Computed values

formula	symmetry	case	theory	result
Zr5InPb3	No. 193	sodium-for-zirconium substitution (7-fold site), sublattice concentration 1/20	LDA	density of states within about 0.4 eV of the Fermi level 0.740 states/eV per atom
AlB2-type HfB2	-	copper-for-hafnium substitution, sublattice concentration 1/8	r2SCAN	density of states within about 0.4 eV of the Fermi level 0.141 states/eV per atom
Rh5GaS8	No. 22	neutral hydrogen interstitial defect, 28-atom simulation cell	SCAN+rVV10	density of states within about 0.4 eV of the Fermi level 0.390 states/eV per atom
TaW3SSe7	No. 6	-	HSE06	density of states within about 0.4 eV of the Fermi level 0.192 states/eV per atom
Mg2Ge	P4/nmm	Pb substituting for Mg (12-fold site), 1 in 16	HSE06	density of states within about 0.4 eV of the Fermi level 0.211 states/eV per atom
CoCu6	No. 166	silver-for-copper substitution (site 1 of 3), with 16.7% silver	optB88-vdW	density of states within about 0.4 eV of the Fermi level 0.512 states/eV per atom; spin polarisation near the Fermi level -39.53 %; net spin moment of the cell 1.504 μB; largest spin moment on one atom 1.522 μB
PtPd4Ni4	I4/mmm	Co substituting for Ni, 1 in 12	r2SCAN+rVV10	density of states within about 0.4 eV of the Fermi level 0.976 states/eV per atom; spin polarisation near the Fermi level -69.86 %; net spin moment of the cell 17.53 μB; largest spin moment on one atom 2.277 μB
Cr3CN	No. 63	phosphorus-for-nitrogen substitution, sublattice concentration 1/6	LDA	density of states within about 0.4 eV of the Fermi level 0.875 states/eV per atom
Hf8C4N	No. 166	oxygen-for-carbon substitution (site 1 of 2), sublattice concentration 1/8	r2SCAN	density of states within about 0.4 eV of the Fermi level 0.345 states/eV per atom
Zr5CSb3	No. 193	neutral oxygen interstitial defect, 36-atom simulation cell	HSE06	density of states within about 0.4 eV of the Fermi level 0.412 states/eV per atom
Y5SbBi4	No. 71	neutral hydrogen interstitial defect, 30-atom simulation cell	PBEsol	density of states within about 0.4 eV of the Fermi level 0.213 states/eV per atom
ordered TiSi0.5Ge1.5	No. 21	gallium-for-silicon substitution, sublattice concentration 1/6	r2SCAN+SOC	density of states within about 0.4 eV of the Fermi level 0.383 states/eV per atom